At the hybrid DFT (HSE06) level, Ag2CuSbSe4 (I-4) shows a computed min. direct gap of 0.544 eV and a directionally averaged hole effective mass (harmonic mean) of 0.191 m_e.

According to rVV10, CaInSCl (R3m) has a bulk modulus B0 of 24 GPa.

At the DFT (r2SCAN) level, AuSiAs (R3m) (+1.5% [11-20] uniaxial strain) shows an average Poisson strain of -0.214 %.

According to TM, CsYSTe (R3m) has a computed min. direct gap of 1.777 eV.

According to hybrid DFT (HSE06), Rb2AuBr (Fm-3m) has a computed min. direct gap of 3.873 eV.

According to hybrid DFT (HSE06), Ca2BiCl (R-3m) has a computed Eg of 1.05 eV.

At the r²SCAN+rVV10+SOC level, YBi3Se4F4 (P3m1) shows a volume per atom of 21.8 Å3/atom.

According to hybrid DFT (HSE06), MgTiZn2 (Fm-3m) (remark: without LO-TO splitting) has a maximum zone-center phonon frequency (no LO-TO splitting) of 270 cm-1.

At the DFT (LDA) level, RbZn5 (P6/mmm) shows a mean density of states in a window of roughly ±0.2 eV centred on EF of 0.419 states/eV per atom.

According to r²SCAN+D3(BJ)-ATM, Cs2VOF5 (I4mm) has a lowest zone-center optical phonon frequency (negative if imaginary) of 64.19 cm-1, a one-third of the trace of the high-frequency dielectric tensor of 2.299, a long-wavelength index of refraction (isotropic average) of 1.516 and a birefringence (ne − no) of 0.031.

At the MACE-MPA-0 (machine-learned potential) level, YSc2InN4 (I-4m2) ((001)-plane biaxial strain: -0.8%) shows a total energy per atom referenced to zero strain of 1.878 meV/atom and an avg. in-plane stress (+ = tension) of -2.999 GPa.

According to DFT-PBEsol, Co2NiGe2 (R3m) has a lowest zone-center optical phonon frequency (negative if imaginary) of 133.3 cm-1.

According to PET-OMAD-S (machine-learned potential), Ca2YSe3 (C2/m) has a maximum phonon frequency at Γ (simulation cell) of 242.9 cm-1.

At the DFT-PBEsol level, Ca4Mg2SbAsBi2 (Cm) (remark: doubtful: the gap is so narrow that the bands may be inverted) shows a directionally averaged hole effective mass (harmonic mean) of 0.182 m_e.

At the rVV10 level, HfWSe2Te2 (P-6m2) shows a lowest zone-center optical phonon frequency (negative if imaginary) of 17.21 cm-1.

At the DFT (LDA) level, CdMgZnTe3 (Cm) (remark: doubtful: it includes the strain energy of another functional's geometry) shows an enthalpy of mixing ΔH_mix from the Imm2 end members CdZn2Te3 and CdMg2Te3 of 7.593 meV/atom.

According to DFT (r2SCAN), AuIrSe2 (R-3m) has an electron effective mass m* of 0.30 m_e.

According to hybrid DFT (HSE06), 4H-ZnS ((0001) biaxial strain, ε∥ = +3.6%, ε⊥ = 0) has a computed min. direct gap of 3.103 eV. Experiment gives unstrained ZnS (4H, P63mc) a band gap of 3.85 eV.

At the DFT (r2SCAN) level, SrRhGa (P4/nmm) ((001)-plane biaxial strain: +0.75%) shows an a of 4.431 Å, a c lattice constant of 7.357 Å, a mass density of 5.983 g/cc, a mean nearest-neighbor separation of 2.731 Å, a distance from gallium to the closest atom in its first coordination shell of 2.519 Å and a maximum first-shell bond length around gallium of 2.519 Å.

According to DFT (r2SCAN), YAlO3 (R-3c) (lattice parameters set to PrAlO3 values) has a computed Eg of 5.60 eV.

At the vdW-DF3-opt1 level, TiTaRuAl3 (Amm2) shows a formation energy of -0.35 eV atom⁻¹.

At the hybrid DFT (HSE06) level, ordered Si0.5Ge1.5C3 (Cm) (remark: doubtful: two programs disagree under PBEsol) shows a computed Eg of 1.26 eV.

According to WC, AuAlS2 (I-42d) has a directionally averaged hole effective mass (harmonic mean) of 0.451 m_e.

According to HSEsol, Si5C (P-6m2) has a mean density of states in a window of roughly ±0.4 eV centred on EF of 0.074 states/eV per atom.

At the DFT (r2SCAN) level, NbNi6Sn (P4/mmm) (remark: without LO-TO splitting) shows a maximum zone-center phonon frequency (no LO-TO splitting) of 269 cm-1.

According to DFT (r2SCAN), η-Mn3N2 ((001)-plane biaxial strain: +1.5%) has a computed Eg of 0.00 eV.

At the PET-OMAD-S+D3(BJ) (machine-learned potential) level, W4Se3STe4 (Cm) shows a G_Hill of 43.27 GPa, a Hill Young's modulus EH of 106.7 GPa, a maximum phonon frequency at Γ (simulation cell) of 368.8 cm-1, an enthalpy of mixing ΔH_mix from the Pm end members WSeTe and WSTe of 2.496 meV/atom and a Voigt-Reuss-Hill Poisson ratio ν_VRH of 0.233.

According to optB86b-vdW, La2AsBi (R-3m) has a mean density of states in a window of roughly ±0.2 eV centred on EF of 0.170 states/eV per atom and a Fermi-surface average of vF of 4.488 10⁵ m/s.

According to DFT (LDA), GaGe2Bi (I-42d) (remark: doubtful: it includes the strain energy of another functional's geometry) has a formation energy of 0.12 eV atom⁻¹.

At the TASK level, NaLiAgP (F-43m) shows a directionally averaged hole effective mass (harmonic mean) of 0.237 m_e.

According to DD-RSH-CAM, Li7O2Cl3 (I4/mmm) has a computed min. direct gap of 9.010 eV.

According to WC, RbIrSe2 (R-3m) (remark: doubtful: it includes the strain energy of another functional's geometry) has a formation energy of -0.62 eV atom⁻¹.